Calculated properties

r²SCAN+rVV10 shifted to the HSE06 gap predicts that C10H7ClO (Pna21) has an onset of direct absorption at 1 per μm of 3.38 eV, a calculated onset above band gap of 0.02 eV, an onset of direct absorption at 10 per μm of 3.54 eV, a direct absorption at 589 nm of 0.00 per μm and an efficiency of an ideal solar cell 0.5 μm thick by direct absorption of 1.8 %. r²SCAN+U shifted to the HSE06 gap predicts that PbFe2V2O8F2 (C2/m) has an onset of direct absorption at 1 per μm of 3.27 eV, a calculated onset above band gap of 0.14 eV, an onset of direct absorption at 10 per μm of 4.04 eV, a direct absorption at 589 nm of 0.00 per μm and an efficiency of an ideal solar cell 0.5 μm thick by direct absorption of 2.4 %. r²SCAN shifted to the HSE06 gap gives SrCa2ZnF8 (P2/m) an onset of direct absorption at 1 per μm of 8.37 eV, a calculated onset above band gap of 0.62 eV, an onset of direct absorption at 10 per μm of 8.83 eV, a direct absorption at 589 nm of 0.00 per μm and an efficiency of an ideal solar cell 0.5 μm thick by direct absorption of 0.0 %. r²SCAN+U+rVV10 shifted to the HSE06 gap predicts that Fe2PtCl8 (C2/m) has an onset of direct absorption at 1 per μm of 2.98 eV, a calculated onset above band gap of 0.04 eV, an onset of direct absorption at 10 per μm of 3.16 eV, a direct absorption at 589 nm of 0.00 per μm and an efficiency of an ideal solar cell 0.5 μm thick by direct absorption of 4.8 %. r²SCAN+rVV10 shifted to the HSE06 gap predicts that Ge2IF3 (C2221) has an onset of direct absorption at 1 per μm of 3.98 eV, a calculated onset above band gap of 0.19 eV, an onset of direct absorption at 10 per μm of 4.15 eV, a direct absorption at 589 nm of 0.00 per μm and an efficiency of an ideal solar cell 0.5 μm thick by direct absorption of 0.0 %. r²SCAN+rVV10 shifted to the HSE06 gap gives PrBr3 (P63/m) (remark: 4f levels left out) an onset of direct absorption at 1 per μm of 4.73 eV, a calculated onset above band gap of 0.23 eV, an onset of direct absorption at 10 per μm of 5.01 eV, a direct absorption at 589 nm of 0.00 per μm and an efficiency of an ideal solar cell 0.5 μm thick by direct absorption of 0.0 %. r²SCAN shifted to the HSE06 gap predicts that CsZnRhF6 (Imma) has an onset of direct absorption at 1 per μm of 3.81 eV, a calculated onset above band gap of 0.24 eV, an onset of direct absorption at 10 per μm of 4.16 eV, a direct absorption at 589 nm of 0.00 per μm and an efficiency of an ideal solar cell 0.5 μm thick by direct absorption of 0.3 %. r²SCAN+rVV10 shifted to the HSE06 gap gives Np(BH4)4 (P42/nmc) an onset of direct absorption at 1 per μm of 5.25 eV, a calculated onset above band gap of 1.41 eV, an onset of direct absorption at 10 per μm of 5.89 eV, a direct absorption at 589 nm of 0.00 per μm and an efficiency of an ideal solar cell 0.5 μm thick by direct absorption of 0.0 %. r²SCAN shifted to the HSE06 gap gives Sr2CuF8 (P-1) an onset of direct absorption at 1 per μm of 3.06 eV, a calculated onset above band gap of 0.13 eV, an onset of direct absorption at 10 per μm of 3.39 eV, a direct absorption at 589 nm of 0.00 per μm and an efficiency of an ideal solar cell 0.5 μm thick by direct absorption of 3.8 %. r²SCAN+rVV10 shifted to the HSE06 gap gives LiInThCl6 (P-31c) an onset of direct absorption at 1 per μm of 4.66 eV, a calculated onset above band gap of 0.36 eV, an onset of direct absorption at 10 per μm of 4.85 eV, a direct absorption at 589 nm of 0.00 per μm and an efficiency of an ideal solar cell 0.5 μm thick by direct absorption of 0.0 %. r²SCAN shifted to the HSE06 gap gives RbIO3 (R3m) an onset of direct absorption at 1 per μm of 3.98 eV, a calculated onset above band gap of 0.00 eV, an onset of direct absorption at 10 per μm of 4.47 eV, a direct absorption at 589 nm of 0.00 per μm and an efficiency of an ideal solar cell 0.5 μm thick by direct absorption of 0.0 %. r²SCAN+U shifted to the HSE06 gap predicts that MnFeSi2O6 (C2/c) has an onset of direct absorption at 1 per μm of 4.35 eV, a calculated onset above band gap of 0.60 eV, an onset of direct absorption at 10 per μm of 6.09 eV, a direct absorption at 589 nm of 0.00 per μm and an efficiency of an ideal solar cell 0.5 μm thick by direct absorption of 0.0 %. r²SCAN+rVV10 shifted to the HSE06 gap predicts that Cs2CaZn2S4 (C2/m) has an onset of direct absorption at 1 per μm of 3.84 eV, a calculated onset above band gap of 0.13 eV, an onset of direct absorption at 10 per μm of 4.73 eV, a direct absorption at 589 nm of 0.00 per μm and an efficiency of an ideal solar cell 0.5 μm thick by direct absorption of 0.3 %. r²SCAN+rVV10 shifted to the HSE06 gap gives C22H24O4S2 (P-1) an onset of direct absorption at 1 per μm of 3.68 eV, a calculated onset above band gap of 0.39 eV, an onset of direct absorption at 10 per μm of 4.19 eV, a direct absorption at 589 nm of 0.00 per μm and an efficiency of an ideal solar cell 0.5 μm thick by direct absorption of 1.0 %. r²SCAN+rVV10 shifted to the HSE06 gap predicts that Cs3LaEr2Se6 (C2/m) (remark: 4f levels left out) has an onset of direct absorption at 1 per μm of 3.26 eV, a calculated onset above band gap of 0.57 eV, an onset of direct absorption at 10 per μm of 3.41 eV, a direct absorption at 589 nm of 0.00 per μm and an efficiency of an ideal solar cell 0.5 μm thick by direct absorption of 2.2 %. r²SCAN shifted to the HSE06 gap+SOC predicts that Tl3Mg2SnCl9 (P-3m1) has an onset of direct absorption at 1 per μm of 3.76 eV, a calculated onset above band gap of 0.23 eV, an onset of direct absorption at 10 per μm of 4.51 eV, a direct absorption at 589 nm of 0.00 per μm and an efficiency of an ideal solar cell 0.5 μm thick by direct absorption of 0.4 %.